Calculated properties

HSE06 predicts that the $\mathrm{Ta_{Nb}}^{0}$ defect in TaNb$_{4}$Si$_{3}$ (#15) (32-atom cell, from the pure elements) (remark: doubtful: it includes the strain energy of another functional's geometry) has an E$_{form}$ of 0.14 eV.